DFT results

GGA-PBEsol gives LaTaN<sub>2</sub>O (Ima2) a hole eff. mass (directional harmonic avg.) of 1.527 m_e.